## clean tungsten (110) surface, ordered monolayer of the phosphonic acid C4H11O3P (R-PO(OH)2 → RPO3H* + ½ H2, R = butyl), Γ = 4.04 molecules nm⁻², 2/cell
r2SCAN+rVV10 on rev-vdW-DF2 geometries results
remark: this kind of calculation missed its lab check; such changes were mostly too negative
change in work function on coating: -3.09 eV

## clean gold (111) surface, ordered monolayer of the thiol C2H6S (R-SH → RS* + ½ H2, R = ethyl), Γ = 4.58 molecules nm⁻², 1/cell
optB88-vdW on rev-vdW-DF2 geometries results
remark: this kind of calculation missed its lab check; without the metal adatoms that real thiolates bind; such changes were mostly too negative; noisy by about 0.05 eV; without the herringbone reconstruction
change in work function on coating: -1.44 eV

## clean copper (111) surface, ordered monolayer of the alkyne C14H26 (R-C≡CH → RCC* + ½ H2, R = dodecyl), Γ = 4.55 molecules nm⁻², 1/cell
BEEF-vdW on rev-vdW-DF2 geometries results
remark: this kind of calculation missed its lab check; such changes were mostly too negative
change in work function on coating: -1.88 eV

## bare TiN(100) surface, ordered monolayer of the thiol C18H38S (R-SH → RS* + ½ H2, R = octadecyl), Γ = 4.48 molecules nm⁻², 2/cell
optB88-vdW on rev-vdW-DF2 geometries results
remark: this kind of calculation missed its lab check; such changes were mostly too negative; noisy by about 0.05 eV
change in work function on coating: 0.92 eV

## clean ruthenium (0001) surface, ordered monolayer of the amine C4H11N (R-NH2 → RNH2*, R = butyl), Γ = 3.97 molecules nm⁻², 1/cell
optB88-vdW on rev-vdW-DF2 geometries results
remark: this kind of calculation missed its lab check; such changes were mostly too negative; noisy by about 0.05 eV
change in work function on coating: -2.68 eV

## α-Al2O3 (surface orientation (0001), no adsorbates), ordered monolayer of the phosphonic acid C12H11O3P (R-PO(OH)2 → RPO3H* + H*, R = biphenyl-4-yl, H* on a surface anion), Γ = 2.56 molecules nm⁻², 1/cell
r2SCAN+rVV10 on rev-vdW-DF2 geometries results
remark: this kind of calculation missed its lab check; such changes were mostly too negative; protons moved, so the layer isn't quite the equation's product; includes a rearrangement of the surface
change in work function on coating (the step in the vacuum level, with no band bending): -0.58 eV

## α-cristobalite SiO2(101) with 4.9 single silanols per nm², ordered monolayer of the silanetriol C12H25F3O3Si (O-H* + R-Si(OH)3 → O-Si(OH)2R* + H2O, R = 12,12,12-trifluorododecyl), 4.9 molecules per nm², 2 per cell
rev-vdW-DF2 results
remark: this kind of calculation missed its lab check; such changes were mostly too negative; the silanes aren't cross-linked
change in work function on coating (the step in the vacuum level, with no band bending): 2.08 eV

## bare monoclinic WO3(001), ordered monolayer of the phosphonic acid C12H11O3P (R-PO(OH)2 → RPO3H* + H*, R = biphenyl-4-yl, H* on a surface anion), 1.84 molecules per nm², 1 per cell
r2SCAN+rVV10 on rev-vdW-DF2 geometries results
remark: this kind of calculation missed its lab check; such changes were mostly too negative; protons moved, so the layer isn't quite the equation's product
change in work function on coating (the step in the vacuum level, with no band bending): -1.10 eV

## clean cobalt (0001) surface, ordered monolayer of the phosphonic acid C8H19O3P (R-PO(OH)2 → RPO3* + H2, R = octyl), Γ = 4.76 molecules nm⁻², 1/cell
optB88-vdW on rev-vdW-DF2 geometries results
remark: this kind of calculation missed its lab check; such changes were mostly too negative; noisy by about 0.05 eV
change in work function on coating: -1.77 eV

## unmodified HfO2(001) in the monoclinic phase, ordered monolayer of the phosphonic acid C18H39O3P (R-PO(OH)2 → RPO3H* + H*, R = octadecyl, H* on a surface anion), Γ = 2.53 molecules nm⁻², 2/cell
BEEF-vdW on rev-vdW-DF2 geometries results
remark: this kind of calculation missed its lab check; such changes were mostly too negative; protons moved, so the layer isn't quite the equation's product; includes a rearrangement of the surface
change in work function on coating (the step in the vacuum level, with no band bending): -1.10 eV

## pristine anatase TiO2(101), ordered monolayer of the carboxylic acid C19H38O2 (R-COOH → RCOO* + H*, R = octadecyl, H* on a surface anion), Γ = 3.45 molecules nm⁻², 2/cell
optB88-vdW on rev-vdW-DF2 geometries results
remark: this kind of calculation missed its lab check; such changes were mostly too negative
change in work function on coating (the step in the vacuum level, with no band bending): -1.14 eV

## clean molybdenum (110) surface, ordered monolayer of the phosphonic acid C12H27O3P (R-PO(OH)2 → RPO3* + H2, R = dodecyl), Γ = 4.09 molecules nm⁻², 2/cell
r2SCAN+rVV10 on rev-vdW-DF2 geometries results
remark: this kind of calculation missed its lab check; such changes were mostly too negative
change in work function on coating: -1.59 eV